At the ωB97X-D3(BJ) level, the gas-phase adduct of Nb(OH)Cl4 with H2O preceding protonolysis to Nb(OH)2Cl3 and HCl (multiplicity = 1) shows a length of the Nb–Cl bond that is cleaved in the reaction of 2.33 Å, a MBO of the Nb–Cl bond that breaks in the reaction of 1.04, a length of the H–O bond that is cleaved in the reaction of 0.97 Å, a MBO of the H–O bond that breaks in the reaction of 0.94, a Nb–O distance (bond formed in the reaction) of 2.31 Å and a MBO of the Nb–O bond that forms in the reaction of 0.37.